Computed values

InBSF₄ [F4̄3m] by PBEsol -> volume 12.6 Å³ per atom